crystal & space group & case & theory & remark & result \\
\hline
CdHgZn$_2$SeS$_3$ & Pm & - & DFT (PBEsol) & - & hole mass (harmonic mean over directions) 0.184 m_e; shear modulus (Hill average) 22.03 GPa; Young's modulus (Hill average) 59.23 GPa; highest zone-centre vibration of the computed cell 311.1 cm⁻¹; energy of mixing from CdHgZn2S4 and CdHgZn2Se4 in the Pm structure 17.85 meV/atom \\
Sb$_2$S$_2$BrI & - & selenium substituting for iodine in a sheet, 25% Se & DFT (PBEsol) & doubtful & electron affinity 5.40 eV \\